Computed values

* Cu2In3GaTe8 (F222, #22): MACE-MPA-0 (machine-learned potential) (remark: doubtful: it relaxed to a cell whose proportions differ from the given one's by over 8%) bulk modulus K 26 GPa
* Mg2Zn5FeSe4Te4 (P3m1), middle pair: SevenNet-l3i5 (machine-learned potential) (remark: doubtful: the cells may differ in a second way, such as a distortion that only some of them made, so their differences needn't come from the stated change) pair interaction energy E_int (negative values indicate attraction) -0.046 eV
* SrMg2Ti2O7 (Cm, #8): HSE06 ΔEf -3.03 eV/atom
* Y3RhPd2Sn3 (P31m, #157), bismuth replacing tin (BiSn), 1/9 substitution: HSE06 (remark: doubtful: the cell isn't fully relaxed) average DOS within approximately ±0.4 eV of the Fermi level 0.300 states/eV per atom
* PbNb2V2O11 (R-3m): r2SCAN lowest photon energy hν with α ≥ 10 μm⁻¹ 3.330 eV, reflectance R at λ = 589 nm 17.68 %, index of refraction at 589 nm 2.451, extinction coefficient k at 589 nm 0.000, index of refraction at 193 nm 1.898, extinction coefficient k at 193 nm 1.307
* KCuSe (P6_3/mmc, #194), (11-20) surface plane, film 6.2 angstroms in thickness: PBEsol ionization potential (IP) 4.21 eV
* Sb6S3Se2Te4 (Cm, #8), 2D form, 1 monolayer: HSEsol computed Eg 0.99 eV
* Ta8V (I4/mmm, #139), hafnium replacing tantalum (Hf_Ta) (14-fold site), 1/24 substitution: PBEsol substitution energy E_sub 0.34 eV
* Zr5Zn (P4/mmm): SG4 average DOS within approximately ±0.2 eV of the Fermi level 1.321 states/eV per atom
* SnSTe (C2, #5), neutral antisite tin on the tellurium sublattice (SnTe) (site 2 of 2), 24-atom simulation cell, with respect to the elemental phases: PET-OMAD-S (machine-learned potential) formation enthalpy -0.06 eV
* Ag2GaBO4 (I-4, #82), (100) surface plane, film 7.3 angstroms in thickness: MACE-MPA-0 (machine-learned potential) specific surface energy 0.88 J/m^2
* MnRhP (Pnma): PBEsol+DMFT largest long-lived d-shell local moment in the paramagnetic state 2.996 μ_B, largest instantaneous d-electron local moment 3.285 μ_B
* Ca2Ir2O7 (I4_1/amd, #141): HSE12 average DOS within approximately ±0.4 eV of the Fermi level 0.313 states/eV per atom
* Ba2IrO3 (Immm, #71): LDA average DOS within approximately ±0.2 eV of the Fermi level 0.267 states/eV per atom
* MnRhCoSi (F-43m, #216), nickel replacing cobalt (NiCo), 1/8 substitution: MACE-MPA-0 (machine-learned potential) substitution energy E_sub 0.09 eV
* HfNi2Si2 (P4/nmm, #129), (100) surface plane, film 3.7 angstroms in thickness: HSE06 (remark: doubtful: it includes the strain energy of another functional's geometry) specific surface energy 2.02 J/m^2
* LaRuPdSi2 (I-4m2, #119), yttrium replacing lanthanum (YLa), 1/9 substitution: vdW-DF3-opt1 average DOS within approximately ±0.4 eV of the Fermi level 0.547 states/eV per atom
* La5AuSn2 (Pbam, #55), antimony replacing tin (SbSn), 1/8 substitution: HSEsol average DOS within approximately ±0.4 eV of the Fermi level 0.722 states/eV per atom
* Ta3W2Mo (Cmmm, #65), neutral antisite molybdenum on the tantalum sublattice (MoTa) (next to 2 Mo and 6 W), 36-site supercell: r2SCAN+SOC average DOS within approximately ±0.4 eV of the Fermi level 0.687 states/eV per atom
* NiPS (Pca21), neutral Ni vacancy, 24-atom cell, from the pure elements: PBEsol formation enthalpy 2.38 eV
* Hf2Zr3N5 (I4/mmm, #139), neutral hafnium-site vacancy (VHf), 50-site supercell: r2SCAN+SOC average DOS within approximately ±0.4 eV of the Fermi level 0.259 states/eV per atom
* Co7Ni2 (P-31m), neutral Ni vacancy, 27-atom cell: mBEEF average DOS within approximately ±0.4 eV of the Fermi level 0.850 states/eV per atom, electron spin polarization in an energy window around EF -64.81 %, total spin magnetic moment of the cell 42.71 μ_B, largest single-site spin moment (m_max) 1.950 μ_B
* FePt4Pd (P4/mmm): EAM (force field) frequency of the lowest Γ-point optical mode (negative values denote imaginary frequencies) 53.93 cm^-1
* Ga3N2P (Imm2, #44), (100) surface plane, film 10.2 angstroms in thickness: LDA ionization potential (IP) 5.64 eV